DFT results

Formula, Symmetry, System, Functional, Result
La2ScFeO6, R-3, under an applied pressure of 5 GPa, PBE, maximum atom-resolved spin moment 3.748 Bohr magnetons
wakefieldite (CeVO4), -, "(100) biaxial strain, ε∥ = +1.6%, ε⊥ = 0", PBE, "maximum atom-resolved spin moment 0.809 Bohr magnetons; E_strain 5.895 meV/atom; average in-plane normal stress (+ tensile, − compressive) 4.248 GPa"